cubic SiGa [Pm-3m, cubic] by DFT-LDA → ρ 5.118 g/cm3, average nearest-neighbor distance 2.742 Å, unit-cell edge length a 3.166 Å, minimum pair distance r_min around Ga sites 2.742 Å